DFT results

PBE+D3(BJ) gives a neutral vacant F site (1-fold site) in bismuth pentafluoride (I4/m, tetragonal) (24-atom supercell) a theoretical widest DOS gap near the Fermi level EF of 3.447 eV and a theoretical electronic gap between occupied and empty levels of 0.366 eV.
DFT-PBE gives a substitutional Zr impurity at the Y site in YScF6 (Fm-3m, cubic) (1 out of 4) a theoretical widest DOS gap near the Fermi level EF of 6.306 eV and a theoretical electronic gap between occupied and empty levels of 0.000 eV.